Task: estimate the r²SCAN result for Fe2MnSiN4 (space group C2).
Answer: magnetic moment 0.0 Bohr magnetons per atom